Pb₃AgLa₅ (space group No. 193), barium incorporated on the lanthanum sublattice (14-fold site), 1 out of 20 by MACE-MPA-0 (machine-learned potential) => substitution energy 0.42 eV